First-principles data

| Crystal | Symmetry | System | Functional | Remark | Volume [Å³ per atom] |
|---|---|---|---|---|---|
| AlGa3O6 | #146 | (0001) in-plane biaxial strain of +3% | r²SCAN | - | 9.8 |
| Ir5Ni | #38 | pressure: 8 GPa | MACE-MPA-0 (machine-learned potential) | - | 13.7 |
| HfZr3Ti3Ga | #156 | - | PET-MAD-S 1.6 (machine-learned potential) | - | 19.9 |
| Al4N2AsSb | #25 | (100) in-plane biaxial strain of -2% | PET-OMAD-S (machine-learned potential) | doubtful: it relaxed to a cell whose proportions differ from the given one's by over 8% | 16.3 |
| Cu4Zn2SiGeSe6Te2 | #6 | - | GAM | - | 25.0 |
| carbonyl sulfide (COS) | #160 | (10-10) in-plane biaxial strain of +2% | rVV10 | - | 20.8 |
| TiWMoCo | #44 | - | r2SCAN+rVV10 | - | 14.6 |
| Rb2NiF5 | #123 | ferromagnetic configuration | r²SCAN | - | 17.9 |
| CaTiSe3 | #221 | - | r2SCAN+rVV10 | - | 24.4 |
| BST50 (BaSrTi2O6) | #123 | - | PET-OMat-S (machine-learned potential) | - | 12.7 |
| Mg2In3MnS8 | R-3m | - | r²SCAN | - | 21.7 |
| Tl2LiAlH6 | #225 | - | r²SCAN | - | 12.2 |